gas-phase ion-pair formation e⁻ + InO(OH) → InO⁺ (as loosely held pieces) + OH⁻ + e⁻ / CCSD(T)//ωB97X-D3(BJ) (remark: not checked against measurements) / thermochemical reaction threshold ΔE(0 K): 10.21 eV
gas-phase dissociative ionization e⁻ + ZrCl4(OMe2) → ZrCl4⁺ + Me2O + 2 e⁻ / PBE0-D3(BJ)//ωB97X-D3(BJ) (remark: not checked against measurements) / thermochemical reaction threshold ΔE(0 K): 11.79 eV
the gas-phase dissociative electron attachment e⁻ + NbCl4(NHMe) → NbCl3(NHMe) + Cl⁻ / ωB97M-V//ωB97X-D3(BJ) (remark: not checked against measurements) / thermochemical reaction threshold ΔE(0 K): -0.67 eV
gas-phase dissociative ionization e⁻ + Ru(CO)3(thf) → Ru(CO)3 + THF⁺ + 2 e⁻, thf: tetrahydrofuran / PBE0-D3(BJ)//ωB97X-D3(BJ) (remark: not checked against measurements) / thermochemical reaction threshold ΔE(0 K): 10.29 eV
the gas-phase dissociative electron attachment e⁻ + CH2Br → CHBr⁻ + H / ωB97M-V//ωB97X-D3(BJ) (remark: not checked against measurements) / thermochemical reaction threshold ΔE(0 K): 2.92 eV
dissociative electron attachment to gas-phase Te(SiH3)2 producing Te(SiH3)⁻ and SiH3 / ωB97M-V//ωB97X-D3(BJ) (remark: not checked against measurements) / thermochemical reaction threshold ΔE(0 K): 0.35 eV
gas-phase dissociative ionization e⁻ + BMe3(AsH3) → BMe2(AsH3)⁺ + CH3 + 2 e⁻ / PBE0-D3(BJ)//ωB97X-D3(BJ) (remark: not checked against measurements) / thermochemical reaction threshold ΔE(0 K): 9.19 eV
electron-induced loss of a singly charged chlorine cation from gas-phase GaCl(OH) leaving neutral Ga(OH) and 2 free electrons / B2GP-PLYP-D3(BJ)//ωB97X-D3(BJ) (remark: not checked against measurements) / thermochemical reaction threshold ΔE(0 K): 15.00 eV